First-principles data

Formula  Space group  System  Method  Remark  Result  measured
Hf-Ir-Co-Al compound HfIrCoAl  F-43m  -  r2SCAN-L  -  density of states within about 0.2 eV of the Fermi energy 0.271 states/eV per atom; mean Fermi speed 4.851 10⁵ m/s; spin polarisation in the vicinity of the Fermi level 99.84 %; maximum spin magnetic moment on a single atom 1.115 Bohr magnetons  -
Mg2YSbO6  R3  -  PBEsol  -  cell volume per atom 11.7 Å³/atom  -
HfTaB4  Immm  -  PBEsol  -  ρ(300 K) 6.4 μΩ-cm  -
calcium gold oxide (CaAuO2)  C2/m  -  HSE06  -  computed direct band gap 2.667 eV  -
Al5As3Sb2  Imm2  -  PBEsol  -  E_f -0.29 eV per atom  -
SrCaPt3Zn  R3m  at 5 GPa  PET-OMAD-S (machine-learned potential)  without LO-TO splitting  highest phonon wavenumber at q = 0 (without LO–TO splitting) 250 1/cm  -
Hf-Pt-Cu compound HfPt2Cu  P4/mmm  -  GAM  without LO-TO splitting  highest phonon wavenumber at q = 0 (without LO–TO splitting) 190 1/cm  -
Nb4CSb2P  P-3m1  -  HSE06  -  E_f -0.55 eV per atom  -
Mg2GeO4  Fddd  -  r2SCAN  -  m_h* (harmonic average over directions) 1.479 m_0; relative total energy (Fd-3m phase taken as zero) 136.7 meV atom⁻¹  -
Cs3FrBr4Cl4  Amm2  -  EV93  doubtful  m_h* (harmonic average over directions) 1.299 m_0  -
Sc-Ti-Mn compound ScTiMn4  F-43m  -  r2SCAN  doubtful  a-axis length 6.876 Å; ρ_calc 6.385 g/cc; mean nearest-neighbor separation 2.568 Å  -
magnesium scandium oxide (MgSc2O4)  Fd-3m  -  LDA  -  computed electronic band gap 3.78 eV  -
BaSrAg4S4  C2/m  -  r2SCAN  -  m_h* (harmonic average over directions) 0.483 m_0; highest Γ-point phonon frequency of the simulation cell 264.1 1/cm; mixing enthalpy with respect to P-3m1 SrAg2S2 and P-3m1 BaAg2S2 6.427 meV atom⁻¹  -
LuBiO3  R3c  -  PBEsol  -  E_f -2.40 eV per atom  -
Mo-Rh-Ir compound Mo2RhIr  Pmmm  -  PET-MAD-S 1.6 (machine-learned potential)  without LO-TO splitting  highest phonon wavenumber at q = 0 (without LO–TO splitting) 210 1/cm  -
corundum-type Ga2O3  -  (10-10)-plane biaxial strain: +3%, cell clamped out of plane  HSEsol  -  computed electronic band gap 3.73 eV  unstrained Ga2O3 (α, corundum, R-3c): band gap 5.1 eV
SnPtGe  F-43m  -  PBEsol  -  density of states within about 0.2 eV of the Fermi energy 0.403 states/eV per atom; mean Fermi speed 7.812 10⁵ m/s; G_VRH 18.25 GPa; E_VRH 52.06 GPa; C11 151.1 GPa; C12 100.7 GPa  -
TeSO4  Ima2  -  HSE06  -  cell volume per atom 15.5 Å³/atom  -
Mg2Hg2Se3Te  P-4m2  biaxially strained by +1.6% in the (100) plane  LDA  doubtful: differences from other cells or methods may come from unequal k-meshes, smearings or other settings; without LO-TO splitting  highest phonon wavenumber at q = 0 (without LO–TO splitting) 290 1/cm  -
TeS  P63/mmc  -  RPA@r2SCAN  doubtful: it includes the strain energy of another functional's geometry  relative total energy (P1 phase taken as zero) 362.1 meV atom⁻¹  -
Mg-Ta-Ni compound MgTaNi2  Fm-3m  -  r2SCAN+rVV10  -  density of states within about 0.2 eV of the Fermi energy 0.818 states/eV per atom; mean Fermi speed 3.410 10⁵ m/s  -
lithium cadmium iodide (Li2CdI4)  C2/m  -  MS2  -  computed electronic band gap 2.75 eV  -
PbC2N2S2  P-1  -  HSE06  -  computed electronic band gap 3.68 eV  -
Cd3ZnTe4  Pmm2  -  r2SCAN  -  m_h* (harmonic average over directions) 0.226 m_0; highest Γ-point phonon frequency of the simulation cell 169.4 1/cm  -
CrBa2SbO6  Fm-3m  -  HISS  -  computed electronic band gap 4.08 eV  -
gallium aluminum arsenide (GaAl2As3)  I-4m2  -  evGW0@r2SCAN  -  computed direct band gap 2.131 eV  -
S  P3_221  -  HSE06+D3  doubtful: the cells may differ in a second way, such as a distortion that only some of them made, so their differences needn't come from the stated change  minimum optical phonon frequency ω_min at the Γ point (imaginary modes negative) 23.74 1/cm  -
rock-salt PbTe  Fm-3m  -  DSH  -  computed electronic band gap 0.99 eV  band gap 0.31 eV (rock salt, 300 K)
HgCu2SiSe4  I-42m  -  r2SCAN+D3(BJ)  -  cell volume per atom 22.3 Å³/atom  -
Ga5PAsSb3  R3m  -  SevenNet-0 (machine-learned potential)  -  K_0 43 GPa  -
barium lanthanum niobium oxide (Ba2LaNbO6)  I4/m  [100] axis strained uniaxially by +0.8%  HSE06  -  computed direct band gap 4.693 eV; energy relative to the unstrained structure 0.406 meV atom⁻¹; uniaxial tensile stress (negative in compression) 1.014 GPa  -
molybdenum lead oxide (MoPbO4)  P2_13  -  r2SCAN  -  E_f -1.95 eV per atom  MoPbO4 (wulfenite, I41/a): formation enthalpy -1051.9 kJ/mol (298.15 K)